formula	system	theory	remark	Bader net atomic charge (NAC) of Zr [e]	combined Bader charge of the ligands [e]	outward relaxation of the Zr atom [Å]	shortest bond length between the Zr atom and the surface [Å]	no. of Zr-surface bonds left
β-phase ZrF<sub>4</sub>(100) with a single added ZrF<sub>4</sub> unit	added Zr atom (originally bonded to 6 F) carrying 4 acac (the surface has 4 F fewer), lateral cell area of 1.54 nm²	r2SCAN+rVV10	crowded by its periodic images	2.75	-2.43	1.47	2.18	1